DFT results

Within HSE06, interstitial fluorine in a stack of amorphous Al₂O₃ sandwiched between Ru(0001) electrodes (8.2 Å off the electrode's outermost plane at interface 1, located in a-Al₂O₃, 10.5×10¹³ per cm²) (remark: one site in one model; includes a wider rearrangement of the stack; a lone defect's would differ; run without spin; only one void was searched; not checked against measurements) is found to have a formation energy at the Fermi energy of the electrode, using the F₂ molecule as the chemical potential reference of -4.54 eV. a Ti vacancy in a stack of amorphous HfO2 between TiN(001) electrodes (located in the electrode at a distance of 4.2 Å from interface #1, CN = 6 (N), areal concentration 8.6×10¹³ cm⁻²) was studied in r2SCAN (remark: one site in one model; not checked against measurements), where its formation energy at the electrode Fermi energy with respect to hexagonal close-packed Ti equals 3.38 eV.